DFT results

Q: What does scalar-relativistic r2SCAN give for an isolated pair of neutral Tc and Re atoms (lowest electronic state found, spin-unrestricted)?
A: The ⟨S**2⟩ at r = 0.35 Å is 2.01, the ⟨S**2⟩ at r = 0.4 Å is 0.78, the ⟨S**2⟩ at r = 0.45 Å is 6.01, the ⟨S**2⟩ at r = 0.5 Å is 6.00, the ⟨S**2⟩ at r = 0.6 Å is 6.00 and the ⟨S**2⟩ at r = 0.7 Å is 6.00.